(10$\bar{1}$0)-oriented hexagonal ZrPtGa surface (#190), terminated by half a plane of Ga, with 2 Pt beneath | r2SCAN | vacuum work function: 4.50 eV
KNbS2 (P63/mmc), (10-10) surface, ending in half a plane of KNb over S | r2SCAN | vacuum work function: 2.75 eV